DFT results

| compound | symmetry | case | functional | remark | ħω_min of the three O normal modes (frozen host) [meV] | second-lowest of the three local vibrational mode energies of O (host atoms fixed) [meV] | highest vibrational mode energy ħω of O (host atoms fixed) [meV] |
|---|---|---|---|---|---|---|---|
| VC | Fm-3m | interstitial O, most stable site, O takes a site of C and pushes that atom out, O next to 6 V and 1 C, host C displaced off the lattice sites | r²SCAN | run without spin, though r2SCAN would give the crystal moments | 39 | 39 | 50 |
| nickel monosilicide | Pnma | O bound to the Si vacancy, O next to 1 Si and 3 Ni | r²SCAN | - | 37 | 57 | 63 |